Simulation summary

Zr57O23 in P321, #150 was studied in r2SCAN, where its formation energy equals -1.70 eV/atom.
Ba32Y16CuO48F15 in Cm, #8 was studied in HSE06, where its calculated band gap with spin-orbit coupling equals 3.58 eV.
Within the study of doping limits (r2SCAN, against HSE06's band edges), LuTe2 in C2/m is found to have a p-type doping limit above the valence-band top of -0.37 eV.
Sr4BeSb2Te2 in Pccm was studied in HSE06, where its calculated least direct gap equals 0.96 eV.
Within r2SCAN, Tl2Hf5N4 in R-3m is found to have a calculated band gap of 0.00 eV.
RbLaSiO4 in Pnma was studied in HSE06, where its calculated band gap equals 6.41 eV.
Within r2SCAN, BaLaMg4Cu18 in P-6m2, #187 is found to have a density of 7.02 g/cm³, an energy above competing phases of 23 meV/atom, a cohesive energy of 3.54 eV/atom and a states at Fermi level of 0.47 per eV per atom.
Ti5ON4 in Immm, #71 was studied in r2SCAN, where its shear modulus equals 174 GPa and its Young's modulus equals 432 GPa.